When N diffusing interstitially in Ni [#225] (FM) is calculated with PBEsol on rescaled RPBE geometries (remark: the same calculation in RPBE missed its lab check on diffusivities), the activation barrier for 3D migration neglecting zero-point vibrational energy is 1.43 eV and the ZPE-corrected 3D migration barrier (ZPE from RPBE) is 1.42 eV.
When O diffusing interstitially in Co [#194] (FM) is calculated with r2SCAN on rescaled RPBE geometries (remark: the same calculation in RPBE missed its lab check on diffusivities; this functional tends to overestimate metals' moments), the activation barrier for 3D migration neglecting zero-point vibrational energy is 0.93 eV and the ZPE-corrected 3D migration barrier (ZPE from RPBE) is 0.92 eV.